{"formula": "In2NAs", "sg": "P1", "case": "neutral F interstitial, 24-atom cell, from the pure elements", "xc": "PBEsol+D3", "remark": "doubtful: it includes the strain energy of another functional's geometry", "E_f [eV]": -2.65}
{"formula": "Ir8Co", "sg": "I4/mmm", "case": "neutral Ir vacancy (next to 1 Co and 11 Ir), 27-atom cell, Ir-rich", "xc": "r2SCAN", "E_f [eV]": 1.40}